Simulation summary

tetragonal ordered BeSi0.5Ge0.5As2 (space group I-4) by GGA-PBEsol => energy of mixing from BeGeAs2 and BeSiAs2 in the I-42d structure 0.425 meV/atom